DFT results

Compound  Symmetry  lab value  Method  Density [g/cm³]  Energy above competing phases [meV/atom]  Cohesive energy [eV/atom]  States at Fermi level [per eV per atom]
UOs2  P6_3/mmc, hexagonal  UOs2 (MgCu2 type (C15), Fd-3m): density 19.42 g/cm³ (297 K, X-ray powder diffraction)  r2SCAN meta-GGA  19.35  27  7.39  1.13